DFT results

Ge11Si (No. 156) by GFN1-xTB (tight binding) -> theoretical electronic gap between occupied and empty levels 0.000 eV